DFT results

Task: estimate the SevenNet-l3i5 (machine-learned potential) result for monoclinic MgZnAl₄O₈ (Cm, #8) (ε_biax = +1.5% in the (001) plane).
Answer: energy relative to the unstrained cell 3.445 meV/atom and mean in-plane stress, positive in tension 3.644 GPa

Task: estimate the DFT-LDA result for NbWS2Se2 (P3m1) (-0.8% biaxial strain in the (0001) plane).
Answer: volume 18.5 Å³ per atom